| formula | symmetry | system | functional | remark | net spin magnetic moment per cell [μ_B] | maximum local spin moment [μ_B] |
|---|---|---|---|---|---|---|
| monoclinic Ge5N8Si | #6 | C on the N site (C_N) (site 5 of 8), 1/16 substitution | DFT (PBE) | - | 1 | 0.434 |
| tetragonal sodium orthovanadate | #121 | Mo on the vanadium site (Mo_V), 1/4 substitution | vdW-DF-cx | - | 1 | 0.585 |
| trigonal MoS7SeW3 | #156 | Sb on the Se site (Sb_Se), 1/4 substitution | DFT-LDA | doubtful: the moment doesn't fit the electron count, so bands are partly filled on this k-mesh | 0.568 | 0.061 |
| tetragonal GeNi6Si | #123 | neutral vacancy on the Ge sublattice (V_Ge), supercell of 32 atoms | DFT (PBEsol) | - | 2.784 | 0.150 |
| cubic AsNiSe | #198 | neutral Ni antisite on the As site (Ni_As), supercell of 24 atoms | DFT (PBE) | doubtful | 0.292 | 0.186 |
| cubic OS3Zn4 | #215 | neutral H at an interstitial site (H_i), supercell of 32 atoms | DFT (PBE) | doubtful | 0.358 | 0.008 |
| monoclinic chromium thiophosphate | #12 | neutral P antisite on the Cr site (P_Cr), supercell of 36 atoms | LDA+U | - | 15 | 3.164 |
| Ge3Si3N8 | Imm2 | B substituting for Si (4-fold site), 1 in 6 | PBE+D3(BJ) | doubtful | 0.007 | 0.001 |
| skutterudite iridium triantimonide | - | Ru on the Ir site (Ru_Ir), 1/8 substitution | DFT (r2SCAN) | doubtful | 0.249 | 0.103 |
| RuCuAl | F-43m | Sn substituting for Al, 1 in 8 | DFT (PBEsol) | doubtful: the moment doesn't fit the electron count, so bands are partly filled on this k-mesh | 0.800 | 0.096 |
| orthorhombic MgO2Zn | #26 | neutral vacancy on the Mg sublattice (V_Mg), supercell of 32 atoms | vdW-DF-C09 | - | 2 | 0.354 |
| monoclinic AlInN2 | #8 | neutral vacancy on the In sublattice (V_In), +1% biaxial strain in the (10-10) plane of the ordered structure, 32-atom supercell | PBE+rVV10L | - | 3 | 0.436 |
| orthorhombic AsKMg | #59 | Ag on the Mg site (Ag_Mg), -3% biaxial strain in the (100) plane (indexed on the ordered cell), 1 in 8 | DFT (PBE) | doubtful | 0.254 | 0.017 |
| orthorhombic F4MnZn | #65 | neutral vacancy on the F sublattice (V_F) (next to 2 Mn and 1 Zn), supercell of 24 atoms | DFT (PBE) | - | 19 | 4.461 |
| AgCrS2 | R3m | neutral Ag vacancy, under -2% of biaxial strain in the (0001) plane, 28-atom cell | DFT (PBEsol) | - | 20 | 2.509 |
| tetragonal GeN8Si5 | #82 | neutral vacancy on the Si sublattice (V_Si) (site 1 of 2), supercell of 28 atoms | DFT-LDA | - | 4 | 0.744 |
| trigonal zirconium disulfide | #164 | neutral vacancy on the S sublattice (V_S), 27-atom supercell at -4.5% (0001) epitaxial strain | DFT-LDA | - | 0.002 | 0.000 |
| triclinic Al3As3Ga2Sb2 | #1 | neutral Al antisite on the Sb site (Al_Sb) (next to 4 Ga), supercell of 30 atoms | DFT (PBE) | doubtful | 0.218 | 0.018 |
| HfS2Te2Zr | - | neutral vacancy on the Te sublattice (V_Te) (next to 1 Hf and 2 Zr) in a sheet, supercell of 36 atoms | DFT (PBE) | doubtful: the moment doesn't fit the electron count, so bands are partly filled on this k-mesh | 1.499 | 0.124 |
| hexagonal mercury sulfide | #186 | neutral vacancy on the Hg sublattice (V_Hg) (site 3 of 3), supercell of 36 atoms | r2SCAN+D3(BJ)-ATM | doubtful: the moment doesn't fit the electron count, so bands are partly filled on this k-mesh | 0.888 | 0.076 |
| SiGe2N4 | I-42d | neutral N interstitial, 28-atom cell | r2SCAN+D3(BJ) | - | 1 | 0.355 |
| WVS4 | P-6m2 | Br substituting for S (next to 3 V), 25% Br | DFT (r2SCAN) | - | 0.000 | 0.000 |
| tetragonal cobalt(II) fluoride | #136 | neutral vacancy on the F sublattice (V_F), 24-atom supercell at -1.6% (001) epitaxial strain | PW91 | - | 23 | 2.673 |
| trigonal Mo4STe7 | #156 | Sn on the Mo site (Sn_Mo) (site 2 of 4), 1/12 substitution | rev-vdW-DF2 | doubtful: the moment doesn't fit the electron count, so bands are partly filled on this k-mesh | 0.930 | 0.334 |